SrCuSn2 (Cmcm) was studied in DFT-r2SCAN, where its vibrational free energy at 50 K equals 19 meV/atom, its vibrational free energy at 100 K equals 13 meV/atom, its vibrational free energy at 200 K equals -15 meV/atom, its vibrational free energy at 298 K equals -54 meV/atom, its vibrational free energy at 600 K equals -219 meV/atom and its vibrational free energy at 1000 K equals -498 meV/atom.

Within DFT-r2SCAN, Fe2Si (P-3m1) is found to have a vibrational free energy at 50 K of 52 meV/atom, a vibrational free energy at 100 K of 51 meV/atom, a vibrational free energy at 200 K of 43 meV/atom, a vibrational free energy at 298 K of 26 meV/atom, a vibrational free energy at 600 K of -65 meV/atom and a vibrational free energy at 1000 K of -245 meV/atom.